Relaxed structures from a DFT study of vanadium (V, which isn't a vacancy) on Si's site next to interstitial F in SiC (P63mc); 4H polytype, on the Si site with 4 C at 1.89 to 1.90 Å

They can include metastable forms, forms that only their symmetry keeps from distorting, and reference structures, such as a clean host or a free molecule. Many lattices were held, and may come from another functional. Learned potentials proposed many of the starting structures, and made any amorphous part.

A supercell with the defect (80 C, 1 F, 79 Si and 1 V atoms), relaxed in r2SCAN:
161
Lattice="-6.1558 10.6622 0 7.6948 -2.6655 -10.0772 -12.3116 -5.3311 0" pbc="T T T"
Si -7.692 -2.663 -10.076
Si -1.535 -2.665 -10.075
Si -9.23 -0.002 -10.071
Si 0.004 -0.001 -10.075
Si 6.155 0 -10.075
Si -10.77 2.666 -10.076
Si -7.696 2.664 -10.076
C -1.599 2.572 -8.255
C 0.047 5.427 -8.256
C -6.154 -5.331 -8.188
C -3.078 -5.327 -8.189
C -7.675 -2.664 -8.189
C -4.612 -2.669 -8.189
C -1.539 -2.666 -8.188
C 1.536 -2.662 -8.189
C 4.609 -2.654 -8.19
C -9.221 0.003 -8.189
C -6.153 0 -8.189
C -3.085 -0.015 -8.189
C 0.002 -0.01 -8.191
C 3.084 -0.011 -8.19
C 1.616 2.621 -8.248
C -10.765 2.679 -8.187
C -7.7 2.668 -8.188
C -4.637 2.666 -8.191
C -6.165 5.332 -8.19
C -3.123 5.358 -8.209
Si -4.614 -6.212 -7.557
Si -6.149 -3.554 -7.559
Si -3.075 -3.553 -7.558
Si -0.003 -3.552 -7.558
Si -7.692 -0.888 -7.556
Si -4.621 -0.896 -7.558
Si -1.534 -0.889 -7.556
Si 1.537 -0.886 -7.556
Si 4.615 -0.884 -7.558
Si -9.234 1.773 -7.555
Si -6.169 1.775 -7.558
Si -3.117 1.756 -7.562
Si 0.021 1.777 -7.551
Si 3.103 1.765 -7.573
Si -7.701 4.442 -7.558
Si -4.64 4.437 -7.554
V -1.541 4.442 -7.563
Si 1.55 4.425 -7.551
Si -3.084 7.128 -7.552
Si -0.003 7.148 -7.561
F 0.01 3.551 -6.922
C -7.697 -6.221 -5.664
C -9.226 -3.558 -5.669
C -6.155 -3.556 -5.665
C -3.081 -3.557 -5.664
C -7.681 -0.886 -5.659
C -4.616 -0.891 -5.665
C -1.543 -0.9 -5.66
C 1.541 -0.895 -5.66
C -12.313 1.786 -5.664
C -9.227 1.786 -5.659
C -6.158 1.778 -5.664
C -3.088 1.77 -5.666
C -10.775 4.445 -5.664
C -7.701 4.446 -5.664
C -4.635 4.445 -5.661
C -6.159 7.108 -5.663
C -3.088 7.118 -5.66
C -10.704 -0.854 -5.615
C 0.003 1.704 -5.616
C -1.597 4.474 -5.591
Si -6.159 -5.331 -5.042
Si -10.759 -2.672 -5.024
Si -7.693 -2.665 -5.042
Si -4.619 -2.667 -5.044
Si -1.544 -2.671 -5.04
Si -12.281 0.018 -5.021
Si -9.198 0.018 -5.01
Si -6.149 0.001 -5.04
Si -3.078 -0.007 -5.041
Si 0 -0.035 -5.012
Si 3.077 0 -5.04
Si -1.541 2.63 -5.022
Si -10.769 2.669 -5.04
Si -7.693 2.671 -5.041
Si -4.621 2.664 -5.038
Si -9.238 5.332 -5.041
Si -6.168 5.334 -5.038
Si -3.126 5.357 -5.019
Si -4.623 8.002 -5.037
Si -1.541 8 -5.036
C -9.235 -5.332 -3.15
C -7.695 -2.666 -3.152
C -4.62 -2.665 -3.158
C -6.152 0.002 -3.151
C -3.077 0 -3.154
C -10.774 2.663 -3.153
C -7.693 2.665 -3.155
C -4.616 2.665 -3.153
C -12.316 5.329 -3.155
C -9.237 5.329 -3.153
C -6.158 5.331 -3.151
C -7.696 7.994 -3.15
C -4.618 7.996 -3.151
C -10.767 -2.669 -3.138
C -12.31 0.003 -3.139
C -9.218 0.007 -3.128
C 0 -0.015 -3.13
C -13.852 2.665 -3.15
C -1.542 2.661 -3.139
C -3.088 5.335 -3.138
Si -10.772 -4.448 -2.513
Si -7.697 -4.443 -2.521
Si -12.308 -1.78 -2.516
Si -9.229 -1.776 -2.513
Si -6.157 -1.776 -2.526
Si -3.082 -1.777 -2.531
Si -13.852 0.89 -2.515
Si -10.764 0.89 -2.512
Si -7.686 0.892 -2.509
Si -4.614 0.888 -2.521
Si -1.537 0.88 -2.512
Si -9.233 3.549 -2.529
Si -15.39 3.554 -2.518
Si -12.311 3.553 -2.52
Si -6.156 3.551 -2.524
Si -3.081 3.554 -2.515
Si -10.779 6.22 -2.533
Si -7.697 6.216 -2.523
Si -4.621 6.225 -2.514
Si -6.153 8.879 -2.515
C -10.771 -4.443 -0.62
C -12.311 -1.779 -0.623
C -9.232 -1.776 -0.62
C -6.161 -1.774 -0.631
C -13.847 0.889 -0.623
C -10.77 0.887 -0.62
C -7.69 0.89 -0.62
C -4.616 0.888 -0.627
C -1.539 0.886 -0.619
C -9.234 3.543 -0.638
C -6.154 3.545 -0.638
C -15.388 3.554 -0.625
C -12.31 3.554 -0.625
C -3.078 3.555 -0.621
C -13.853 6.22 -0.626
C -10.783 6.223 -0.642
C -7.694 6.216 -0.628
C -4.61 6.225 -0.631
C -9.242 8.89 -0.641
C -6.148 8.886 -0.628
Si -10.772 -2.666 0.001
Si -7.698 -2.666 -0.001
Si -12.31 -0.002 0.001
Si -6.155 0.002 0
Si -3.081 0.002 -0.002
Si -13.85 2.665 0.001
Si -10.773 2.662 -0.001
Si -4.618 2.664 -0.001
Si -12.318 5.331 -0.004
Si -9.248 5.324 -0.042
Si -6.136 5.319 -0.017
Si -10.778 7.999 -0.028
Si -7.698 8.008 -0.039

A supercell with the defect (160 C, 1 F, 159 Si and 1 V atoms), relaxed in r2SCAN:
321
Lattice="-6.1558 -10.6622 10.0772 6.1558 10.6622 10.0772 -12.3116 5.3311 10.0772" pbc="T T T"
C 0 0.001 1.889
Si -1.538 -0.888 2.519
Si 0 1.777 2.519
C -3.069 -3.544 4.418
C -1.537 -0.884 4.413
C -3.078 1.778 4.414
C 0.001 1.778 4.413
Si -1.534 -2.659 5.039
Si -3.077 0.002 5.036
Si 0 0.001 5.035
Si -4.618 2.665 5.036
Si -1.538 2.666 5.035
Si 1.539 2.666 5.037
Si 3.077 5.33 5.036
C -4.616 -2.665 6.927
C -1.537 -2.664 6.928
C -6.157 -0.001 6.927
C -3.08 -0.002 6.924
C 0 -0.002 6.92
C -7.696 2.665 6.927
C -4.621 2.664 6.923
C -1.54 2.664 6.924
C 0 5.332 6.924
C 3.079 5.331 6.921
Si -1.538 0.883 7.547
Si -3.083 3.555 7.545
Si 1.543 6.221 7.548
Si -4.609 -4.44 7.564
Si -6.155 -1.778 7.558
Si -3.076 -1.778 7.558
Si -7.696 0.888 7.558
Si -4.617 0.887 7.556
Si -6.159 3.554 7.556
Si 0.001 3.552 7.552
C -1.539 0.877 9.438
C -3.089 3.558 9.436
C 0.002 3.552 9.448
C -4.623 6.223 9.446
C -1.548 6.226 9.436
C 1.548 6.225 9.439
C -6.156 -7.108 9.454
C -7.696 -4.442 9.455
C -4.616 -4.442 9.457
C -6.156 -1.777 9.453
C -3.078 -1.779 9.452
C -7.695 0.889 9.453
C -4.617 0.889 9.452
C -9.235 3.554 9.454
C -6.159 3.555 9.451
C 3.079 8.886 9.452
Si -1.552 2.66 10.035
Si -0.001 5.345 10.036
Si -4.616 -7.997 10.078
Si -6.156 -5.331 10.077
Si -7.695 -2.665 10.078
Si -4.617 -2.666 10.077
Si -1.537 -2.665 10.08
Si -9.233 0 10.078
Si -6.157 0 10.077
Si -3.079 -0.004 10.074
Si -10.773 2.664 10.08
Si -7.697 2.665 10.077
Si -4.623 2.666 10.073
Si -12.311 5.329 10.079
Si -9.235 5.331 10.078
Si -6.16 5.332 10.075
Si -3.083 5.334 10.051
Si -1.542 8.001 10.074
Si 1.542 7.999 10.075
Si 4.617 7.995 10.08
C -1.601 2.574 11.898
C -3.128 5.359 11.947
C 0.049 5.43 11.898
C -7.694 -7.996 11.965
C -4.617 -7.996 11.966
C -9.233 -5.331 11.966
C -6.156 -5.333 11.965
C -3.078 -5.332 11.967
C -10.766 -2.665 11.967
C -7.693 -2.666 11.966
C -4.619 -2.671 11.965
C -1.541 -2.667 11.967
C -9.233 0 11.966
C -6.158 -0.002 11.966
C -3.087 -0.016 11.964
C -10.773 2.666 11.967
C -7.702 2.666 11.966
C -4.638 2.665 11.965
C -9.237 5.332 11.966
C -6.167 5.333 11.964
C -7.696 7.997 11.966
C -4.624 8.005 11.965
C -1.55 8.014 11.965
C 1.549 8.012 11.965
C 4.618 7.999 11.967
C 3.081 10.666 11.965
Si -9.232 -8.883 12.596
Si -7.694 -6.22 12.596
Si -4.617 -6.22 12.597
Si -9.231 -3.553 12.596
Si -6.156 -3.557 12.597
Si -3.078 -3.555 12.597
Si -10.77 -0.888 12.597
Si -7.696 -0.889 12.597
Si -4.624 -0.898 12.598
Si -1.534 -0.89 12.599
Si -12.312 1.778 12.597
Si -9.238 1.776 12.598
Si -6.17 1.774 12.597
Si -3.117 1.755 12.592
Si 0.022 1.776 12.602
Si -10.774 4.443 12.597
Si -7.703 4.442 12.598
Si -4.641 4.437 12.602
V -1.542 4.444 12.59
Si 1.552 4.425 12.602
Si -9.235 7.109 12.597
Si -6.16 7.111 12.597
Si -3.086 7.131 12.602
Si 3.082 7.105 12.599
Si -0.002 7.152 12.593
Si -1.543 9.786 12.597
Si 1.544 9.783 12.598
F 0.008 3.55 13.228
C -10.773 -6.22 14.49
C -7.695 -6.219 14.491
C -4.617 -6.22 14.491
C -12.307 -3.555 14.493
C -9.232 -3.553 14.49
C -6.157 -3.555 14.491
C -3.08 -3.558 14.491
C -13.835 -0.886 14.496
C -10.767 -0.889 14.492
C -7.694 -0.888 14.491
C -4.62 -0.892 14.492
C -1.543 -0.901 14.495
C 0.005 1.701 14.538
C -12.31 1.778 14.492
C -9.234 1.776 14.492
C -6.16 1.776 14.492
C -3.088 1.77 14.49
C -10.774 4.442 14.491
C -7.701 4.442 14.492
C -4.636 4.446 14.494
C 1.607 4.477 14.538
C -9.235 7.108 14.491
C -6.159 7.109 14.492
C -3.09 7.122 14.494
C 0.001 7.12 14.491
C -7.695 9.773 14.491
C -4.62 9.779 14.492
C -1.54 9.776 14.492
C 1.54 9.778 14.491
C 0 12.439 14.491
C -1.598 4.476 14.563
Si -12.312 -5.332 15.114
Si -9.235 -5.33 15.11
Si -6.156 -5.332 15.113
Si -13.848 -2.666 15.114
Si -10.771 -2.665 15.114
Si -7.695 -2.664 15.113
Si -4.617 -2.668 15.114
Si -1.542 -2.672 15.116
Si -15.353 0.018 15.143
Si -12.303 0.001 15.117
Si -9.232 0 15.116
Si -6.157 -0.001 15.116
Si -3.079 -0.008 15.115
Si -1.54 2.629 15.134
Si -10.773 2.666 15.116
Si -7.698 2.665 15.116
Si -4.623 2.664 15.118
Si -9.237 5.331 15.115
Si -6.17 5.334 15.119
Si 0.03 5.35 15.133
Si -3.127 5.359 15.136
Si -7.697 7.997 15.115
Si -4.627 8.007 15.119
Si -1.541 8.002 15.118
Si 1.546 8.002 15.115
Si -6.158 10.664 15.116
Si -3.078 10.663 15.117
Si 0 10.664 15.116
C -12.314 -5.332 17.003
C -9.237 -5.33 16.996
C -13.849 -2.665 17.005
C -10.773 -2.664 17.003
C -7.696 -2.663 17
C -4.617 -2.665 17.001
C -1.54 -2.668 17.005
C -15.374 0.008 17.026
C -12.308 0.002 17.007
C -9.233 0.001 17.004
C -6.156 -0.001 17.004
C -3.078 -0.002 17.004
C -10.772 2.666 17.004
C -7.695 2.665 17.004
C -4.619 2.666 17.005
C -1.542 2.661 17.015
C -9.233 5.33 17.002
C -6.16 5.332 17.007
C -3.091 5.338 17.019
C 0.001 5.334 17.015
C -10.771 7.995 17.002
C -7.694 7.997 17.002
C -4.62 7.999 17.006
C -1.54 7.997 17.005
C -6.156 10.663 17.004
C -3.078 10.662 17.005
C -4.617 13.325 17.006
Si -13.852 -4.441 17.635
Si -10.777 -4.441 17.628
Si -7.699 -4.44 17.622
Si -15.385 -1.775 17.642
Si -12.312 -1.775 17.635
Si -9.235 -1.776 17.634
Si -6.156 -1.778 17.634
Si -3.077 -1.779 17.635
Si -13.842 0.893 17.647
Si -10.771 0.89 17.636
Si -7.695 0.888 17.635
Si -4.617 0.887 17.635
Si -1.538 0.879 17.642
Si -12.311 3.554 17.635
Si -9.234 3.554 17.636
Si -6.158 3.554 17.636
Si -3.082 3.554 17.639
Si 0.003 3.552 17.638
Si -10.773 6.215 17.629
Si -7.698 6.221 17.637
Si -4.627 6.225 17.645
Si -1.542 6.221 17.639
Si -9.231 8.887 17.63
Si -6.157 8.888 17.637
Si -3.08 8.886 17.637
Si -7.695 11.55 17.635
Si -4.617 11.55 17.637
Si -3.079 14.216 17.636
C -16.929 -4.444 19.535
C -13.852 -4.442 19.53
C -15.388 -1.777 19.535
C -12.312 -1.776 19.531
C -9.235 -1.775 19.529
C -6.156 -1.777 19.53
C -13.847 0.89 19.538
C -10.772 0.889 19.531
C -7.694 0.888 19.53
C -4.617 0.889 19.53
C -1.539 0.888 19.534
C -12.312 3.552 19.528
C -9.233 3.551 19.53
C -6.156 3.554 19.531
C -3.079 3.555 19.532
C -10.772 6.209 19.516
C -7.695 6.22 19.532
C -4.62 6.222 19.536
C -9.225 8.889 19.516
C -6.153 8.886 19.53
C -3.077 8.885 19.531
C -7.693 11.551 19.529
C -4.616 11.55 19.531
C -6.156 14.211 19.538
Si -10.751 7.984 20.135
Si -13.851 -2.665 20.156
Si -10.775 -2.662 20.152
Si -15.388 0 20.156
Si -12.311 0.001 20.157
Si -9.234 0.002 20.154
Si -6.156 0.001 20.154
Si -3.078 0 20.154
Si -10.773 2.665 20.155
Si -7.694 2.665 20.155
Si -4.618 2.666 20.155
Si -1.539 2.666 20.154
Si -12.309 5.327 20.155
Si -9.234 5.327 20.155
Si -6.157 5.331 20.157
Si -3.079 5.332 20.156
Si -7.692 7.998 20.155
Si -4.616 7.999 20.157
Si -9.23 10.66 20.156
Si -6.156 10.663 20.155
C -12.313 0.001 22.044
C -9.237 0.005 22.043
C -6.155 0.001 22.043
C -10.772 2.662 22.043
C -7.692 2.661 22.043
C -4.616 2.665 22.043
C -12.308 5.318 22.04
C -9.224 5.313 22.043
C -6.154 5.33 22.045
C -10.693 7.951 21.982
C -7.674 7.997 22.043
C -9.22 10.665 22.04
C -6.15 10.664 22.043
Si -13.851 -0.888 22.674
Si -10.776 -0.881 22.675
Si -12.312 1.778 22.674
Si -9.234 1.779 22.675
Si -6.154 1.777 22.674
Si -10.771 4.439 22.675
Si -7.691 4.435 22.675
Si -4.616 4.443 22.673
Si -9.206 7.093 22.659
Si -6.147 7.109 22.675
Si -7.689 9.775 22.675
C -12.312 1.776 24.569
C -9.231 1.773 24.57
C -10.767 4.429 24.573
C -7.692 4.439 24.57
C -9.224 7.103 24.563
Si -10.77 2.659 25.194
Si -7.694 2.664 25.193
Si -12.309 5.291 25.221
Si -9.233 5.329 25.192
Si -10.759 7.989 25.207
C -12.311 5.314 27.104
C -9.234 5.33 27.082
C -10.767 7.994 27.093
Si -12.312 3.544 27.724
Si -10.773 6.214 27.719

A supercell with the defect (159 C, 1 F and 160 Si atoms, charge +1), relaxed in r2SCAN:
320
Lattice="-6.1558 -10.6622 10.0772 6.1558 10.6622 10.0772 -12.3116 5.3311 10.0772" pbc="T T T"
C -0.01 0.011 1.871
Si -1.544 -0.885 2.505
Si -0.003 1.788 2.511
C -3.092 -3.555 4.407
C -1.547 -0.883 4.406
C -3.079 1.78 4.415
C -0.005 1.79 4.407
Si -1.573 -2.658 5.013
Si -3.089 0.007 5.036
Si -0.022 0.026 5.013
Si -4.619 2.669 5.04
Si -1.545 2.676 5.035
C -4.639 -2.668 6.924
C -1.602 -2.656 6.917
C -6.16 0 6.929
C -3.092 0.008 6.927
C -0.038 0.047 6.917
C -7.695 2.666 6.928
C -4.619 2.67 6.928
C -1.548 2.685 6.924
C 0.006 5.323 6.927
Si -4.616 -4.444 7.559
Si -6.17 -1.777 7.559
Si -3.132 -1.769 7.561
Si -7.698 0.889 7.558
Si -4.628 0.895 7.559
Si -1.573 0.93 7.561
Si 0.004 3.55 7.559
Si -6.158 3.557 7.559
Si -3.085 3.566 7.559
Si -1.534 6.212 7.558
Si 1.542 6.215 7.558
C 3.075 8.887 9.448
C -6.154 -7.108 9.453
C -7.694 -4.442 9.454
C -4.614 -4.442 9.453
C -6.157 -1.777 9.454
C -3.08 -1.776 9.453
C -7.694 0.889 9.454
C -4.617 0.889 9.453
C -1.539 0.889 9.453
C -9.232 3.555 9.453
C -6.156 3.555 9.455
C -3.078 3.554 9.454
C 0.003 3.55 9.453
C -4.616 6.221 9.454
C -1.536 6.216 9.453
C 1.541 6.218 9.453
Si -4.615 -7.996 10.076
Si -6.155 -5.331 10.077
Si -3.078 -5.333 10.079
Si -7.695 -2.666 10.078
Si -4.621 -2.667 10.08
Si -1.547 -2.677 10.078
Si -9.233 0 10.075
Si -6.156 0 10.078
Si -3.081 0.002 10.081
Si 0.007 0.01 10.078
Si -10.773 2.666 10.066
Si -7.693 2.665 10.075
Si -4.617 2.667 10.078
Si -1.538 2.67 10.08
Si -9.228 5.336 10.065
Si -6.154 5.332 10.077
Si -3.077 5.332 10.078
Si 0.002 5.33 10.077
Si -1.534 7.992 10.08
Si 1.54 7.995 10.075
Si 4.61 7.998 10.062
C -9.224 5.338 11.95
C 4.603 8 11.948
C -7.697 -7.993 11.963
C -9.234 -5.33 11.966
C -6.155 -5.331 11.966
C -10.772 -2.664 11.967
C -7.694 -2.664 11.967
C -4.616 -2.666 11.966
C -9.234 0.002 11.97
C -6.155 0 11.966
C -3.078 0 11.966
C -10.779 2.67 11.966
C -7.695 2.665 11.97
C -4.617 2.665 11.967
C -1.538 2.664 11.966
C -6.156 5.331 11.967
C -3.077 5.331 11.966
C 0.001 5.329 11.966
C -7.693 7.997 11.967
C -4.617 7.997 11.967
C -1.538 7.995 11.967
C 1.536 7.996 11.964
C 3.076 10.663 11.963
Si -12.343 1.761 12.54
Si -10.774 4.479 12.541
Si -9.233 -8.883 12.596
Si -7.696 -6.216 12.596
Si -4.616 -6.218 12.598
Si -9.233 -3.553 12.598
Si -6.156 -3.555 12.598
Si -3.078 -3.555 12.596
Si -10.773 -0.89 12.596
Si -7.691 -0.889 12.598
Si -4.616 -0.89 12.598
Si -1.539 -0.888 12.598
Si -9.23 1.776 12.58
Si -6.153 1.775 12.599
Si -3.078 1.777 12.598
Si 0.001 1.777 12.596
Si -7.693 4.444 12.596
Si -4.615 4.443 12.598
Si -1.538 4.443 12.598
Si 1.539 4.441 12.598
Si -9.231 7.109 12.598
Si -6.155 7.108 12.599
Si -3.077 7.108 12.598
Si -0.002 7.106 12.597
Si 3.068 7.105 12.588
Si -4.616 9.772 12.603
Si -1.532 9.77 12.606
Si 1.539 9.772 12.597
C -12.357 1.767 14.425
C -10.786 4.487 14.427
C -10.773 -6.218 14.492
C -7.696 -6.214 14.491
C -4.616 -6.222 14.493
C -12.31 -3.552 14.494
C -9.234 -3.55 14.492
C -6.156 -3.552 14.492
C -3.076 -3.555 14.49
C -13.84 -0.88 14.5
C -10.771 -0.883 14.494
C -7.697 -0.88 14.494
C -4.616 -0.889 14.49
C -1.538 -0.889 14.49
C -9.262 1.794 14.52
C -6.163 1.775 14.494
C -3.079 1.776 14.491
C 0.001 1.776 14.49
C -7.697 4.438 14.494
C -4.618 4.441 14.492
C -1.539 4.442 14.492
C 1.542 4.443 14.493
C -9.235 7.094 14.5
C -6.156 7.105 14.493
C -3.079 7.108 14.492
C -0.005 7.107 14.491
C -7.697 9.767 14.497
C -4.617 9.772 14.495
C -1.537 9.772 14.497
C 1.536 9.774 14.492
C 0.002 12.438 14.498
Si -10.84 2.704 14.797
Si -12.311 -5.33 15.117
Si -9.236 -5.328 15.116
Si -6.154 -5.331 15.116
Si -13.845 -2.66 15.119
Si -10.772 -2.665 15.117
Si -7.694 -2.665 15.117
Si -4.615 -2.667 15.114
Si -1.539 -2.666 15.117
Si -15.387 0 15.117
Si -12.298 0.011 15.118
Si -9.237 -0.007 15.128
Si -6.151 -0.002 15.117
Si -3.076 0 15.114
Si 0.001 0 15.117
Si -7.689 2.671 15.128
Si -4.616 2.666 15.117
Si -1.538 2.666 15.114
Si 1.541 2.666 15.117
Si -9.235 5.313 15.119
Si -6.154 5.33 15.117
Si -3.078 5.331 15.116
Si 0.001 5.33 15.115
Si -10.77 7.994 15.117
Si -7.696 7.989 15.119
Si -4.617 7.995 15.116
Si -1.542 7.996 15.117
Si 1.527 7.997 15.112
Si -9.233 10.661 15.117
Si -6.157 10.659 15.118
Si -3.078 10.661 15.117
Si -0.002 10.663 15.119
F -11.365 3.004 16.484
C -12.31 -5.327 17.005
C -9.237 -5.324 17.004
C -10.768 -2.655 17.006
C -7.683 -2.678 17.005
C -4.611 -2.673 17.002
C -13.834 -2.64 17.006
C -15.375 0.007 17.006
C -9.18 -0.03 17.01
C -6.129 -0.016 17.004
C -3.07 -0.003 17.002
C -12.247 0.088 17.014
C -7.641 2.634 17.01
C -4.6 2.661 17.005
C -1.533 2.665 17.003
C -9.273 5.23 17.015
C -6.159 5.32 17.006
C -3.078 5.33 17.005
C 0.003 5.33 17.004
C -10.77 7.977 17.006
C -7.707 7.968 17.006
C -4.62 7.993 17.004
C -1.546 7.995 17.005
C -9.233 10.655 17.005
C -6.159 10.654 17.006
C -3.08 10.661 17.005
C -4.616 13.328 17.006
Si -13.841 -4.43 17.634
Si -10.774 -4.437 17.637
Si -15.384 -1.772 17.636
Si -9.217 -1.796 17.642
Si -6.145 -1.789 17.636
Si -3.077 -1.779 17.632
Si -12.287 -1.74 17.639
Si -13.838 0.9 17.643
Si -7.649 0.861 17.642
Si -4.602 0.885 17.636
Si -1.536 0.889 17.632
Si -6.13 3.548 17.643
Si -3.069 3.554 17.635
Si 0.003 3.553 17.635
Si -10.774 6.199 17.644
Si -7.711 6.179 17.64
Si -4.619 6.218 17.636
Si -1.539 6.219 17.636
Si -9.234 8.876 17.635
Si -6.162 8.871 17.634
Si -3.083 8.884 17.636
Si -7.696 11.547 17.633
Si -4.618 11.548 17.634
Si -3.076 14.219 17.634
Si -10.624 0.895 17.735
Si -9.163 3.422 17.736
Si -12.542 3.685 17.654
C -16.927 -4.441 19.528
C -13.845 -4.438 19.527
C -15.387 -1.776 19.53
C -12.307 -1.771 19.532
C -9.227 -1.782 19.535
C -6.153 -1.78 19.53
C -13.843 0.887 19.533
C -7.685 0.883 19.537
C -4.613 0.888 19.531
C -1.541 0.891 19.525
C -12.298 3.545 19.489
C -6.147 3.551 19.536
C -3.075 3.555 19.53
C -10.767 6.212 19.533
C -7.696 6.212 19.532
C -4.617 6.219 19.531
C -9.233 8.882 19.53
C -6.157 8.878 19.527
C -3.078 8.886 19.532
C -7.696 11.549 19.527
C -4.617 11.549 19.53
C -6.157 14.217 19.528
C -10.754 0.868 19.593
C -9.206 3.547 19.593
Si -0.005 0.005 20.139
Si -6.157 10.655 20.142
Si -13.849 -2.664 20.154
Si -10.77 -2.666 20.157
Si -12.31 -0.008 20.172
Si -9.211 -0.016 20.183
Si -6.146 -0.006 20.159
Si -3.077 0.001 20.151
Si -10.754 2.654 20.168
Si -7.669 2.654 20.183
Si -4.609 2.664 20.157
Si -1.538 2.668 20.151
Si -9.225 5.332 20.173
Si -6.153 5.329 20.157
Si -3.077 5.332 20.155
Si -10.77 7.996 20.156
Si -7.695 7.994 20.154
Si -4.616 7.996 20.154
Si -9.233 10.66 20.153
C -16.926 -2.665 22.044
C -15.388 0 22.044
C -6.152 -0.002 22.047
C -13.846 2.668 22.038
C -10.778 2.669 22.049
C -4.615 2.665 22.045
C -12.311 5.326 22.038
C -6.155 5.331 22.045
C -10.771 7.995 22.044
C -7.694 7.996 22.045
C -9.232 10.659 22.043
C -6.157 10.651 22.027
C -12.314 -0.001 22.054
C -9.225 -0.004 22.06
C -7.686 2.66 22.061
C -9.233 5.334 22.055
Si -13.852 -0.89 22.68
Si -12.312 1.775 22.681
Si -9.232 1.776 22.681
Si -6.149 1.773 22.684
Si -10.771 4.444 22.681
Si -7.692 4.443 22.681
Si -4.615 4.443 22.675
Si -9.232 7.11 22.681
Si -6.155 7.108 22.676
Si -7.694 9.771 22.675
C -12.313 1.776 24.573
C -9.235 1.777 24.573
C -10.772 4.444 24.573
C -7.693 4.443 24.573
C -9.229 7.113 24.574
Si -10.773 2.666 25.195
Si -7.694 2.666 25.194
Si -9.232 5.334 25.195
C -13.85 2.664 27.082
C -12.309 5.332 27.082
C -9.228 5.339 27.083
C -10.767 8 27.082
Si -12.311 3.554 27.71
Si -10.77 6.222 27.71
